First-principles data

Within RPBE, an Er<sub>3</sub>As<sub>2</sub>Te(10-12) slab (P-3m1) is found to have a DFT-RPBE adsorption energy E<sub>ads</sub> of H of 0.16 eV, an E<sub>ads</sub> of OH (RPBE) of -1.45 eV and an E<sub>ads</sub>(H) − E<sub>ads</sub>(OH) (RPBE) of 1.62 eV.
The (110) surface of Ta3Zn2N (P4132) (slab: large) was studied in RPBE, where its DFT-RPBE adsorption energy E<sub>ads</sub> of H equals -1.24 eV, its E<sub>ads</sub> of OH (RPBE) equals -2.226 eV and its E<sub>ads</sub>(H) − E<sub>ads</sub>(OH) (RPBE) equals 0.99 eV.
Within RPBE, the (110) surface of Fe8Co (I4/mmm) is found to have a DFT-RPBE adsorption energy E<sub>ads</sub> of H of -0.58 eV, an E<sub>ads</sub> of OH (RPBE) of -0.63 eV and an E<sub>ads</sub>(H) − E<sub>ads</sub>(OH) (RPBE) of 0.04 eV.
Within RPBE, a CaLaNi(010) slab (Cmcm) is found to have a DFT-RPBE adsorption energy E<sub>ads</sub> of H of -0.55 eV, an E<sub>ads</sub> of CH<sub>3</sub> (RPBE) of 0.49 eV and an E<sub>ads</sub>(H) − E<sub>ads</sub>(CH<sub>3</sub>) (RPBE) of -1.04 eV.
Ir3Ge7 (Im-3m) was studied in RPBE, where its DFT-RPBE adsorption energy E<sub>ads</sub> of H equals -0.10 eV, its E<sub>ads</sub> of OH (RPBE) equals -0.16 eV and its E<sub>ads</sub>(H) − E<sub>ads</sub>(OH) (RPBE) equals 0.06 eV.
a La<sub>2</sub>GdO<sub>3</sub>(10-12) slab (P-3m1) was studied in RPBE, where its DFT-RPBE adsorption energy E<sub>ads</sub> of H equals -0.50 eV.
Within RPBE, a Mg<sub>4</sub>Au<sub>3</sub>In(10-10) slab (R-3m) (slab: large) is found to have a DFT-RPBE adsorption energy E<sub>ads</sub> of H of 0.08 eV.
The (100) surface of maslovite (BiPtTe) was studied in RPBE, where its DFT-RPBE adsorption energy E<sub>ads</sub> of H equals -0.16 eV, its E<sub>ads</sub> of OOH (RPBE) equals 4.07 eV and its E<sub>ads</sub>(H) − E<sub>ads</sub>(OOH) (RPBE) equals -4.23 eV.
Within RPBE, a Fe<sub>4</sub>Ni<sub>5</sub>Zn(001) slab (Pmmm) is found to have a DFT-RPBE adsorption energy E<sub>ads</sub> of H of -0.33 eV.
Within RPBE, the (114) surface of Pt4Cu3Si (I4/mmm) is found to have a DFT-RPBE adsorption energy E<sub>ads</sub> of H of -0.42 eV.
Within RPBE, an AgMg<sub>2</sub>InTe<sub>4</sub>(102) slab (I-42m) is found to have a DFT-RPBE adsorption energy E<sub>ads</sub> of H of 0.89 eV.
a LiNi<sub>6</sub>Si<sub>4</sub>(20-21) slab (P-6m2) was studied in RPBE, where its DFT-RPBE adsorption energy E<sub>ads</sub> of H equals -0.57 eV, its E<sub>ads</sub> of OH (RPBE) equals -0.69 eV and its E<sub>ads</sub>(H) − E<sub>ads</sub>(OH) (RPBE) equals 0.12 eV.
Within RPBE, a Cs<sub>2</sub>ZrAs<sub>2</sub>(010) slab (Ibam) (remark: relaxed again to a volume 9% larger than its try's) is found to have a DFT-RPBE adsorption energy E<sub>ads</sub> of H of 0.73 eV.
The (101) surface of NdNiGa (Pnma) was studied in RPBE (remark: relaxed again to a c axis 9% longer than its try's), where its DFT-RPBE adsorption energy E<sub>ads</sub> of H equals -0.57 eV, its E<sub>ads</sub> of CO (RPBE) equals -1.649 eV and its E<sub>ads</sub>(H) − E<sub>ads</sub>(CO) (RPBE) equals 1.08 eV.
a TbPtAs(10-14) slab (P6<sub>3</sub>/mmc) was studied in RPBE, where its DFT-RPBE adsorption energy E<sub>ads</sub> of H equals -0.52 eV, its DFT-RPBE adsorption energy E<sub>ads</sub> of O equals -1.32 eV and its difference in energy of adsorption (H minus O) at the GGA-RPBE level equals 0.81 eV.
The (100) surface of Hf5TaGe4 (P4/m) (slab: large) was studied in RPBE, where its DFT-RPBE adsorption energy E<sub>ads</sub> of H equals -1.04 eV, its E<sub>ads</sub> of OH (RPBE) equals -2.587 eV and its E<sub>ads</sub>(H) − E<sub>ads</sub>(OH) (RPBE) equals 1.54 eV.
a Ni<sub>3</sub>RuSi<sub>4</sub>(011) slab (Pm) was studied in RPBE, where its DFT-RPBE adsorption energy E<sub>ads</sub> of H equals -0.487 eV, its E<sub>ads</sub> of CO (RPBE) equals -1.36 eV and its E<sub>ads</sub>(H) − E<sub>ads</sub>(CO) (RPBE) equals 0.87 eV.
The (0001) surface of Cs4Au7Sn2 (R-3m) was studied in RPBE (remark: relaxed again to a volume 11% larger than its try's), where its DFT-RPBE adsorption energy E<sub>ads</sub> of H equals 0.02 eV.
SrCuIn<sub>4</sub> (Cmcm) was studied in RPBE (remark: +0.32 eV on another face), where its DFT-RPBE adsorption energy E<sub>ads</sub> of H equals 0.00 eV.
Within RPBE, a Ti<sub>2</sub>ZnN MAX phase(0001) slab (slab: large) is found to have a DFT-RPBE adsorption energy E<sub>ads</sub> of H of -1.26 eV, an E<sub>ads</sub> of OH (RPBE) of -2.248 eV and an E<sub>ads</sub>(H) − E<sub>ads</sub>(OH) (RPBE) of 0.98 eV.
Within RPBE, a CrPt<sub>2</sub>(311) slab (Cmmm) is found to have a DFT-RPBE adsorption energy E<sub>ads</sub> of H of -0.34 eV.
Within RPBE, a Ni<sub>2</sub>Pd(101) slab (Immm) is found to have a DFT-RPBE adsorption energy E<sub>ads</sub> of H of -0.34 eV.
a thortveitite-type cadmium pyrovanadate(110) slab was studied in RPBE, where its DFT-RPBE adsorption energy E<sub>ads</sub> of H equals 0.32 eV.
a Gd<sub>5</sub>Ru<sub>2</sub>O<sub>12</sub>(100) slab (C2/m) (slab: large) was studied in RPBE, where its DFT-RPBE adsorption energy E<sub>ads</sub> of H equals -1.02 eV, its E<sub>ads</sub> of CH<sub>3</sub> (RPBE) equals 0.53 eV and its E<sub>ads</sub>(H) − E<sub>ads</sub>(CH<sub>3</sub>) (RPBE) equals -1.54 eV.